Computed values

| Crystal | Symmetry | Case | Method | Surface energy [J/m2] |
|---|---|---|---|---|
| (11-20)-oriented trigonal AgCuAl3 surface | P3m1 | slab thickness = 4.3 Å | PET-MAD-S 1.6 (machine-learned potential) | 0.98 |